First-principles data

Within r2SCAN+rVV10 shifted to the HSE06 gap, Bi$_2$Ca$_2$SSr$_2$ in I4/mmm is found to have a calculated offset of the absorption onset above the band gap of 0.11 eV, a photon energy hν at the 10 per micron onset of direct absorption of 1.68 eV, an α at 589 nm (direct transitions only) of 21 per μm and an ideal solar conversion efficiency of a 0.5 micron thick PV cell without phonon-assisted absorption of 30.5 %.